Mo thermal ALD on Mo(110) with Mo(CH₂CHCHCH₂)₃ as the precursor and O₂ as the co-reactant, doses: 10 Pa for 2 s then 100 Pa for 10 s, with 5 s purges | a mean-field microkinetic model on rev-vdW-DF2 (worse than guessing on published processes) (remark: this model missed its lab check; depends on steps whose barriers are unknown; the precursor already loosens a ligand as it lands; the model has no sink for the precursor's carbon, so any that stays limits growth; saturation is unsure, as dense layers rebuild the surface; no growth of Mo, with solid MoO2 favoured; that may be false, as this functional puts deposition too far uphill) | net growth per cycle of molybdenum at a deposition temperature of 200 °C 0.00 atoms/nm² | net growth per cycle of molybdenum at a deposition temperature of 300 °C 0.00 atoms/nm²